Calculated properties

compound, symmetry, case, method, remark, result, observed
TiFePt14, P4/mmm, "neutral Pt monovacancy (VPt) (site 5 of 5), 32-atom supercell", PBEsol, -, average DOS within approximately ±0.4 eV of the Fermi level 1.034 states/eV per atom; degree of spin polarisation around E_F -1.59 %; total spin moment m_s of the cell 8.574 μB; largest single-site spin moment (m_max) 3.268 μB, -
Nb3N (100) surface, Pnma, 8.2 Å slab, HSE06, -, E_vac − E_F 3.6 eV, -
Ta2Nb2MoP5, P-6m2, "neutral Ta self-interstitial (Ta_i), 30-atom supercell", PBEsol, -, average DOS within approximately ±0.4 eV of the Fermi level 0.383 states/eV per atom, -
K2NiF4-type distrontium titanate (001) surface, -, 18.8 Å slab, TPSS, -, electron affinity 1.9 eV, -
Sn2BiSbSe6, R3, -, rev-vdW-DF2, -, calculated energy band gap 0.0 eV, -
Rb3IrO4, I4/mmm, "Cl-for-O substitution (ClO), doped with 25% chlorine", PBEsol, -, average DOS within approximately ±0.4 eV of the Fermi level 0.220 states/eV per atom; degree of spin polarisation around E_F -17.56 %; total spin moment m_s of the cell 1 μB; largest single-site spin moment (m_max) 0.382 μB, -
Ru2NiCu5, P3m1, -, PBEsol, -, softest optical mode frequency at q = 0 (negative if unstable) 44.22 1/cm, -
CuGaBr4, I-4, "Sn-for-Ga substitution (SnGa), doped with 12.5% tin", HSE06, -, "cell length a 6.121 Å; unit-cell edge length c 10.64 Å; doped-site bond distance d_avg, averaged over the 4 nearest neighbours 2.650 Å; change in average atomic volume 2.001 %", -
CrPS3Te, C2/m, -, rVV10, -, B_0 29 GPa, -
Ca4GaSb, P4/mmm, "neutral Ga on the Sb site (GaSb), 24-atom supercell", PBEsol, -, average DOS within approximately ±0.4 eV of the Fermi level 0.659 states/eV per atom, -
AgAuIn2Te8, P-1, -, MACE-MPA-0 (machine-learned potential), -, elastic-constant Debye temperature T_D 133.8 K, -
Mg2InPN4, Pmn21, -, PET-OMat-S (machine-learned potential), -, B_0 139 GPa, -
Li3AlGa2O6, Cm, "neutral O vacancy (site 2 of 4), 36-atom cell", PBEsol, -, calculated largest spacing between adjacent energy levels near the Fermi level 1.648 eV; calculated energy of the lowest unoccupied state relative to the highest occupied state 1.648 eV, -
SrMnTeO6 (11-20) surface, P312, 7.6 Å slab, r2SCAN, -, largest single-site spin moment (m_max) 2.616 μB, -
Ni4AgAl5 (110) surface, P4/mmm, 8.1 Å slab, BEEF-vdW, -, E_vac − E_F 4.8 eV, -
Ge3Si4C3, Cm, -, r2SCAN, -, mean nearest-neighbor distance d_NN(Ge) 2.123 Å, -
V4Pd3, P6/mmm, -, PBEsol, -, average DOS within approximately ±0.4 eV of the Fermi level 1.160 states/eV per atom; highest phonon frequency at q = 0 for the cell used in the calculation 375.7 1/cm, -
Pd6CuGa5, P2/m, -, PBEsol, -, softest optical mode frequency at q = 0 (negative if unstable) 29.38 1/cm, -
TaWN (11-20) surface, P3m1, 7.6 Å slab, PET-OMAD-S (machine-learned potential), -, surface energy per unit area 2.7 J/m², -
Mg2CdHgSe4 (010) surface, Cm, 4.3 Å slab, PBEsol, -, surface energy per unit area 0.3 J/m², -
BaIrPtO6, P312, "neutral Ba self-interstitial (Ba_i), 27-atom cell, μ_i = μ_i(pure element)", PBEsol, doubtful, ΔE_f -3.3 eV, -
MoTe2 (molybdenum(IV) telluride), P-6m2, "sheet, 3L", TASK, -, ionization energy 4.8 eV, "MoTe2 (P63/mmc): ionisation energy = 4.9 eV ((0001) face, photoemission)"
FrAlGe (101) surface, P4/nmm, 7.9 Å slab, HSE06, -, calculated energy band gap 0.0 eV, -
CaMn4Ge6, I-42m, "(100) surface, 9.5 Å film", HSE06, -, calculated energy band gap 0.0 eV, -
AuAl, Pnma, "(100) surface, 12.4 Å film", HSE06, -, calculated energy band gap 0.0 eV, "bulk AuAl (monoclinic B31, P21/m): band gap = 0 eV (metallic, no gap)"
Y5ZrN6 (010) surface, C2/m, 5.1 Å slab, HSE06, -, E_vac − E_F 2.2 eV, -
CuInCrS4, Imma, -, HSE06, -, average DOS within approximately ±0.4 eV of the Fermi level 0.291 states/eV per atom; degree of spin polarisation around E_F 60.71 %; largest single-site spin moment (m_max) 2.874 μB, -
TaNbAgS4, -, "neutral Ag on the Nb site (AgNb) in a sheet, 28-atom supercell", HSE06, -, average DOS within approximately ±0.4 eV of the Fermi level 0.315 states/eV per atom, -
PbSnO3 (lead metastannate), C2/m, "(100)-oriented surface, 18.8 Å slab", r2SCAN, -, surface energy per unit area 0.4 J/m², -
TaW2S4Se2, Cm, "sheet, 1 layer", r2SCAN, doubtful: it includes the strain energy of another functional's geometry, formation energy -0.9 eV atom⁻¹, -
WTiMo2S8, Pmm2, "neutral Mo interstitial, 24-atom cell, from the pure elements", r2SCAN+D3(BJ)-ATM+SOC, doubtful: it includes the strain energy of another functional's geometry, ΔE_f 0.0 eV, -
Sr2In3, C2/m, -, r2SCAN, -, average DOS within approximately ±0.4 eV of the Fermi level 0.673 states/eV per atom, -